Computed values

[rev-vdW-DF2] CsNaS (cesium sodium sulfide) (space group P6_3/mmc, No. 194): density ρ = 3.28 g/cm3, formation energy ΔEcp relative to the most competing phases = 72 meV/atom
[r²SCAN] TlRh3O6 (thallium rhodium oxide) (space group Cmmm, No. 65): density ρ = 8.74 g/cm3, formation energy ΔEcp relative to the most competing phases = 15 meV/atom, cohesive energy per atom = 4.46 eV atom⁻¹, N(EF) = 0.34 per eV per atom
[r²SCAN] intermetallic Fe4CoSn4 (space group I4/m, No. 87): density ρ = 7.47 g/cm3, cohesive energy per atom = 3.85 eV atom⁻¹, N(EF) = 0.326 per eV per atom
[r²SCAN] Fe3CrN4 (space group P-4m2): density ρ = 5.27 g/cm3, formation energy ΔEcp relative to the most competing phases = 46 meV/atom, cohesive energy per atom = 4.86 eV atom⁻¹, N(EF) = 0.16 per eV per atom
[r²SCAN] AlCaGeLaO6 (space group R3, No. 146): density ρ = 5.82 g/cm3, formation energy ΔEcp relative to the most competing phases = 43 meV/atom, cohesive energy per atom = 6.09 eV atom⁻¹
[r²SCAN] GdLiN4Si2 (space group I-4, No. 82): density ρ = 5.14 g/cm3, formation energy ΔEcp relative to the most competing phases = 37 meV/atom, cohesive energy per atom = 5.66 eV atom⁻¹
[r²SCAN] Ag8HfNb7O24 (silver hafnium niobium oxide) (space group R3, No. 146): density ρ = 7.00 g/cm3, formation energy ΔEcp relative to the most competing phases = 37 meV/atom, cohesive energy per atom = 5.65 eV atom⁻¹, N(EF) = 0.43 per eV per atom
[r2SCAN+rVV10] AlLaO6Te (space group P-31c, No. 163): density ρ = 5.59 g/cm3, formation energy ΔEcp relative to the most competing phases = -18 meV/atom, cohesive energy per atom = 5.71 eV atom⁻¹